First-principles data

formula  case  method  remark  result
amorphous Si36N22C28H54 (SiCN:H, [H] = 39 at.%)  reaction Si-N + HBr → Si-Br + H-N of one molecule with one Si-N bond, at one 1.77 Å bond picked for a low transition state, with the attacked Si bonded to 1 H, 1 N and 2 C, and the leaving N to 1 H and 2 Si at angles of 114° and 121° to the bond  transition-state theory on r2SCAN+rVV10  not checked against measurements; the glass is a bond-switching model; the highest of 2 saddles; no tunnelling or back reaction  log10 of the pre-exponential factor in s⁻¹ at 900 °C, including the zero-point contribution 10.6
OSG (SiCOH) with two methyl groups per three Si atoms (modeled as Si27C18O45H54)  reaction Si-O + H2O → Si-OH + H-O of one molecule with one Si-O bond, single typical site: bond length 1.63 Å, Si under attack with 3 O and 1 C neighbors, departing O with 2 Si neighbors and a bond angle of 145°  transition-state theory on r2SCAN+rVV10  not checked against measurements; the glass is a bond-switching model; no tunnelling or back reaction  log10 of the pre-exponential factor in s⁻¹ at 25 °C, including the zero-point contribution 13.2; log₁₀ of the elementary-step rate constant in s⁻¹ once the molecule has reached the bond, at 400 °C -1.6; log10 of the rate in s⁻¹, normalized per bond, at the equilibrium gas loading for 1 bar and 400 °C -5.2; log10 of the pre-exponential factor in s⁻¹ at 400 °C, including the zero-point contribution 12.3; log₁₀ of the elementary-step rate constant in s⁻¹ once the molecule has reached the bond, at 900 °C 4.0; log10 of the rate in s⁻¹, normalized per bond, at the equilibrium gas loading for 1 bar and 900 °C -0.7
hydrogenated amorphous silicon carbide (SiC:H) with 42% H (modelled as Si40C44H60)  reaction Si-H + H2O → Si-OH + H2 of one molecule with one Si-H bond, at one 1.49 Å bond picked for a low transition state, with the attacked Si bonded to H at 1.49, C at 1.85, C at 1.93 and C at 1.97 Å, and the leaving H to 1 Si  transition-state theory on r2SCAN+rVV10  not checked against measurements; the glass is a bond-switching model; no tunnelling or back reaction  log10 of the pre-exponential factor in s⁻¹ at 900 °C, including the zero-point contribution 12.7
phosphosilicate glass with one P to eight Si (modelled as Si32P4O74)  reaction Si-O + HCl → Si-Cl + H-O of one molecule with one Si-O bond, at one 1.61 Å bond picked as typical, with the attacked Si bonded to 4 O, and the leaving O to 2 Si at an angle of 158° to the bond  transition-state theory on r2SCAN+rVV10  not checked against measurements; the glass is a bond-switching model; no tunnelling or back reaction  log10 of the pre-exponential factor in s⁻¹ at 900 °C, including the zero-point contribution 11.8
carbon-doped oxide (SiCOH) with one CH3 for every three Si (amorphous Si30C10O55H30 model)  reaction Si-CH3 + H2O → Si-OH + CH4 of one molecule with one Si-CH3 bond, at one 1.83 Å bond picked as typical, with the attacked Si bonded to O at 1.61, O at 1.62, O at 1.64 and C at 1.83 Å, and the leaving C to 3 H and 1 Si at angles of 110°, 111° and 112° to the bond  transition-state theory on r2SCAN+rVV10  not checked against measurements; the glass is a bond-switching model; no tunnelling or back reaction  log10 of the pre-exponential factor in s⁻¹ at 900 °C, including the zero-point contribution 12.6
a-SiOCN containing 11 at.% H (Si40O40N18C10H14 cell)  reaction Si-O + NH3 → Si-NH2 + H-O of one molecule with one Si-O bond, single typical site: bond length 1.62 Å, Si under attack with 3 O and 1 N neighbors, departing O with 2 Si neighbors and a bond angle of 120°  transition-state theory on r2SCAN+rVV10  not checked against measurements; the glass is a bond-switching model; the attacked bond doesn't fully break; no tunnelling or back reaction  log10 of the pre-exponential factor in s⁻¹ at 900 °C, including the zero-point contribution 10.9
B/P co-doped amorphous silica (3 B and 2 P per 14 Si, Si28B6P4O75 supercell)  reaction P-O + HF → P-F + H-O of one molecule with one P-O bond, one representative 1.56 Å P–O bond in a 134° P–O–Si linkage, with 4 O ligands on the attacked P and 1 P and 1 Si on the leaving O  transition-state theory on r2SCAN+rVV10  not checked against measurements; the glass is a bond-switching model; the highest of 2 saddles; the H passes by way of another atom; a higher saddle may lie on the way; no tunnelling or back reaction  log10 of the pre-exponential factor in s⁻¹ at 900 °C, including the zero-point contribution 12.3
fluorosilicate glass (SiOF) with 7% F (modelled as Si36F8O68)  reaction Si-F + HBr → Si-Br + HF of one molecule with one Si-F bond, at one 1.59 Å bond picked for a low transition state, with the attacked Si bonded to 1 F and 3 O, and the leaving F to 1 Si  transition-state theory on r2SCAN+rVV10  not checked against measurements; the glass is a bond-switching model; no tunnelling or back reaction  log10 of the pre-exponential factor in s⁻¹ at 25 °C, including the zero-point contribution 12.2; log₁₀ of the elementary-step rate constant in s⁻¹ once the molecule has reached the bond, at 400 °C -0.5; log10 of the rate in s⁻¹, normalized per bond, at the equilibrium gas loading for 1 bar and 400 °C -5.6; log10 of the pre-exponential factor in s⁻¹ at 400 °C, including the zero-point contribution 11.9; log₁₀ of the elementary-step rate constant in s⁻¹ once the molecule has reached the bond, at 900 °C 4.7; log10 of the rate in s⁻¹, normalized per bond, at the equilibrium gas loading for 1 bar and 900 °C -0.9
amorphous Si2N2O  reaction Si-O + HBr → Si-Br + H-O of one molecule with one Si-O bond, at one 1.63 Å bond picked as typical, with the attacked Si bonded to 2 O and 2 N, and the leaving O to 2 Si at an angle of 135° to the bond  transition-state theory on r2SCAN+rVV10  not checked against measurements; a learned potential made the glass; the highest of 2 saddles; no tunnelling or back reaction  log10 of the pre-exponential factor in s⁻¹ at 25 °C, including the zero-point contribution 14.0; log₁₀ of the elementary-step rate constant in s⁻¹ once the molecule has reached the bond, at 400 °C 11.2; log10 of the rate in s⁻¹, normalized per bond, at the equilibrium gas loading for 1 bar and 400 °C -22.2; log10 of the pre-exponential factor in s⁻¹ at 400 °C, including the zero-point contribution 13.6; log₁₀ of the elementary-step rate constant in s⁻¹ once the molecule has reached the bond, at 900 °C 12.1; log10 of the rate in s⁻¹, normalized per bond, at the equilibrium gas loading for 1 bar and 900 °C -10.4
amorphous Si46N32C26H28 (SiCN:H, [H] = 21 at.%)  reaction Si-C + NH3 → Si-NH2 + H-C of one molecule with one Si-C bond, for one 1.91 Å Si–C bond selected for low product energy, attacked Si coordinated by 2 N and 2 C, leaving C by 1 H and 3 Si, at 84°, 114° and 122° to the breaking bond  transition-state theory on r2SCAN+rVV10  not checked against measurements; the glass is a bond-switching model; no tunnelling or back reaction  log10 of the pre-exponential factor in s⁻¹ at 25 °C, including the zero-point contribution 14.0; log10 of the pre-exponential factor in s⁻¹ at 400 °C, including the zero-point contribution 13.3; log10 of the pre-exponential factor in s⁻¹ at 900 °C, including the zero-point contribution 13.2